Simulation summary

SnZrSi2O8 (#82), +3% biaxial strain in the (001) plane, other dimensions held by mBJ (remark: doubtful) -> mh* (harmonic average over directions) 2.157 m_e
NbSeSH (#160), -4.5% uniaxial strain along [11-20], other dimensions held by r2SCAN -> mh* (harmonic average over directions) 0.707 m_e
AlBN2 (R3m) by SCAN (remark: doubtful) -> mh* (harmonic average over directions) 0.660 m_e
AlInZn3Se6 (#146), +3% biaxial strain in the (0001) plane, other dimensions held by PBEsol -> mh* (harmonic average over directions) 0.386 m_e, median photon energy hν for optical transitions 4.799 eV, elastic strain energy 12.18 meV atom⁻¹, average in-plane normal stress (+ tensile, − compressive) 2.610 GPa
TiCdSeO6 (#163) by mBJ -> mh* (harmonic average over directions) 1.826 m_e
Al3Ga5Se5S3 (#156), at 6 GPa by LDA -> mh* (harmonic average over directions) 0.340 m_e
CsKVF2Br4 (I-4m2) by r2SCAN -> mh* (harmonic average over directions) 4.075 m_e, max. atomic spin moment ms 0.984 μ_B
CsK2TlCl4 (P2/m), +0.5% biaxial strain in the (010) plane by r2SCAN -> mh* (harmonic average over directions) 1.873 m_e, median photon energy hν for optical transitions 9.489 eV, elastic strain energy 0.073 meV atom⁻¹, average in-plane normal stress (+ tensile, − compressive) 0.153 GPa
CuGdF6 (#166), on the lattice of LaCuF6 by r2SCAN (remark: doubtful) -> mh* (harmonic average over directions) 1.502 m_e
Cs2N3Cl (P4/mbm) by r2SCAN (remark: doubtful) -> mh* (harmonic average over directions) 2.765 m_e
C24H14N2O2Se2 (#14) by LDA (remark: doubtful) -> mh* (harmonic average over directions) 2.525 m_e
C12H4Cl4S4 (P21/c), at 4 GPa by r2SCAN+D3(BJ) (remark: doubtful) -> mh* (harmonic average over directions) 4.454 m_e
HfBa2S4 (#55) by LDA -> mh* (harmonic average over directions) 0.567 m_e
C8H18N2O4 (#12), at 1 GPa by GLLB-SC (remark: doubtful) -> mh* (harmonic average over directions) 3.875 m_e
SnGe3O8 (#12), -2% uniaxial strain along [100] by r2SCAN -> mh* (harmonic average over directions) 1.431 m_e, elastic strain energy 2.398 meV atom⁻¹, axial stress under uniaxial loading (tensile positive) -3.793 GPa
MoLuN3 (#40) by rSCAN -> mh* (harmonic average over directions) 0.775 m_e
tellurium (#76) by rev-vdW-DF2 (remark: doubtful: the gap is so narrow that the bands may be inverted) -> mh* (harmonic average over directions) 0.331 m_e; vs experiment: Te (P3121): hole mass 0.19 m_e (density-of-states)
LaSO (#64) by r2SCAN (remark: doubtful) -> mh* (harmonic average over directions) 0.933 m_e
SnCa2SiP4 (#82), on the lattice of Cd2SnSiP4 by HSE06 (remark: doubtful) -> mh* (harmonic average over directions) 1.576 m_e
CdInGaGeN4 (I-4), -2% uniaxial strain along [100] by r2SCAN -> mh* (harmonic average over directions) 0.283 m_e, elastic strain energy 2.248 meV atom⁻¹, axial stress under uniaxial loading (tensile positive) -2.561 GPa
SrB2PbS6 (#148) by BEEF-vdW (remark: doubtful: the gap is so narrow that the bands may be inverted) -> mh* (harmonic average over directions) 0.643 m_e
Pt2Hf2S6TeSe (#1) by r2SCAN+D3(BJ) -> mh* (harmonic average over directions) 0.773 m_e
AlNaSe2 (#122), on the lattice of AgAlSe2 by PBEsol -> mh* (harmonic average over directions) 1.635 m_e
NiAs-type MgTe (P63/mmc), -0.5% uniaxial strain along [1-100] by r2SCAN -> mh* (harmonic average over directions) 0.352 m_e, elastic strain energy 0.142 meV atom⁻¹, axial stress under uniaxial loading (tensile positive) -0.341 GPa